Computed values

With r2SCAN, we obtain for the (001) face of magnesium titanium oxide (Mg6TiO8) (space group C2/m) a surface energy of 1.83 J/m2.

Calculations on the (0001) face of lanthanum tantalum nickel silicide (LaTaNi2Si2) (space group P63/mmc) (nonmagnetic calculation) with r2SCAN yield a surface energy of 1.53 J/m2.